{"compound": "Nb in place of one Al atom 4.2 Å below the Al/Ni-terminated NiAl(110) surface", "method": "rev-vdW-DF2", "Nb height above the topmost atoms of the clean surface [Å]": -4.11, "off-site displacement of Nb [Å]": 0.06, "shortest Nb–Ni distance [Å]": 2.51, "shortest Nb–Al distance [Å]": 2.90, "Nb Bader charge [e]": 0.96, "largest atomic displacement in the host lattice [Å]": 0.09}